First-principles data

SCAN run on CaCoNiSi2 (Imma) (remark: doubtful: it includes the strain energy of another functional's geometry) finished: energy relative to the I-4m2 ordering = -12.16 meV per atom
PBEsol+D3 run on In2Ga2BAs5 (Imm2), Imm2 order with 60% unlike pairs (remark: doubtful: it includes the strain energy of another functional's geometry) finished: energy relative to the I-4m2 ordering = -1.183 meV per atom